Computed values

optB86b-vdW gives InSe (space group P6<sub>3</sub>/mmc, No. 194) (starting from the wurtzite structure) (remark: doubtful: it includes the strain energy of another functional's geometry) a structural energy difference relative to the P63/mmc form of 155.2 meV atom⁻¹.
HSE predicts that zinc-blende HgSe (remark: doubtful: it includes the strain energy of another functional's geometry) has a structural energy difference relative to the P63/mmc form of -120.5 meV atom⁻¹.
DFT-LDA gives delta-HfN (remark: doubtful: it includes the strain energy of another functional's geometry) a structural energy difference relative to the P63/mmc form of -36.15 meV atom⁻¹.
r²SCAN gives TiO<sub>2</sub> (space group I4<sub>1</sub>/amd, No. 141) a structural energy difference relative to the P63/mmc form of 0.81 meV atom⁻¹.
PET-OMat-S (machine-learned potential) predicts that AgCu<sub>2</sub> (space group I4/mmm, No. 139) has a structural energy difference relative to the P63/mmc form of -98.26 meV atom⁻¹.
SCAN predicts that MgYAu2 (space group Amm2) (remark: doubtful: it includes the strain energy of another functional's geometry) has a structural energy difference relative to the P63/mmc form of 100.0 meV atom⁻¹.
PET-OMat-S (machine-learned potential) predicts that SnBa (space group Cmcm, No. 63) has a structural energy difference relative to the P63/mmc form of -177.3 meV atom⁻¹.
HSE gives BiCuCa (space group F-43m, No. 216) (remark: doubtful: it includes the strain energy of another functional's geometry) a structural energy difference relative to the P63/mmc form of 31.97 meV atom⁻¹.
PET-OMat-S (machine-learned potential) predicts that LiS (space group Fm-3m, No. 225) has a structural energy difference relative to the P63/mmc form of 431.1 meV atom⁻¹.
RPA@r2SCAN gives PdTe (space group P6<sub>3</sub>mc, No. 186) a structural energy difference relative to the P63/mmc form of 286.5 meV atom⁻¹.